Calculated properties

Crystal; System; Theory; Remark; ΔE_mix vs. isostructural 2D In2TeSe and 2D Al2TeSe [meV per atom]
Al4In2Te3Se3; 2D form; PBE+D3(BJ); doubtful: it includes the strain energy of another functional's geometry; 2.244
AlInTeSe; sheet; MACE-MPA-0+D3(BJ) (machine-learned potential); -; 0.500
Al5InTe3Se3; sheet; HSE06 hybrid DFT; doubtful: it includes the strain energy of another functional's geometry; 7.543